Calculated properties

Formula	Space group	Functional	Remark	Result
monoclinic Mn2VSe6	No. 12	r2SCAN+rVV10	-	quadrupole coupling size (V) 4.51 MHz; highest NQR line (V) 0.938 MHz
rhombohedral Ca3Au4In	No. 166	DFT-r2SCAN	-	bulk modulus 60 GPa
monoclinic Sc4W2In3C3	No. 15	DFT-r2SCAN	-	formation energy -0.56 eV/atom
monoclinic Na6ZnSn2	No. 12	DFT-r2SCAN	-	field gradient Vzz (Zn) -11.4 ×10²¹ V/m²; field gradient's asymmetry (Zn) 0.06; quadrupole coupling size (Zn) 33.5 MHz; highest NQR line (Zn) 10.0 MHz; field gradient Vzz (Sn) -3.23 ×10²¹ V/m²; field gradient's asymmetry (Sn) 0.25
monoclinic RbCaCdCl5	No. 15	r2SCAN + spin-orbit coupling	-	valence spin splitting 0.00 meV; valence spin splitting coefficient α 0.00 eV Å; conduction spin splitting 0.00 meV; conduction spin splitting coefficient α 0.00 eV Å
Ag3CuIn4Te8	P-4	r2SCAN+rVV10	-	distance to the next valence band 0.00 eV
La4MgIn	C2/m	DFT-r2SCAN	-	elastic constant (C44) 27.3 GPa; elastic constant (C55) 22.2 GPa; elastic constant (C66) 25.3 GPa; elastic constant (C15) -5.1 GPa; elastic constant (C25) -0.6 GPa; elastic constant (C35) 2.5 GPa
tetragonal YbCo2Ge2	No. 139	DFT-r2SCAN	metallic, and in good metals electrons carry most of the heat	bulk over shear modulus 1.33; longitudinal sound speed 4.63 km/s; transverse sound speed 2.84 km/s; mean sound speed 3.13 km/s; Debye temperature 374 K; minimum lattice thermal conductivity 0.92 W/(m K)